Simulation summary

crystal	symmetry	functional	result
monoclinic Ga3Rh2Sc2	#12	r²SCAN	modulus of rigidity 48.1 GPa; E 128 GPa; lateral contraction ratio ν 0.33; volumetric mass density 7.17 g/cm3; B 120 GPa; elastic anisotropy (universal index) 1.1
MgCo2Ga	P4/mmm	r²SCAN	volume-normalized absorption cross section of a small nanosphere in water (400–700 nm) 16 μm²/μm³; volume-normalized absorption cross section of a small nanosphere in water (700–1350 nm) 5.0 μm²/μm³
triclinic Li4Na2CsB7O14	#2	r²SCAN + spin-orbit coupling	VB spin splitting 0.00 meV; linear spin-splitting coefficient for holes 0.00 eV Å; spin-orbit-induced spin splitting in the conduction band 0.00 meV; spin-splitting coefficient αCB 0.00 eV Å
orthorhombic FeMgGe	#62	HSE06	calculated electronic band gap 0.00 eV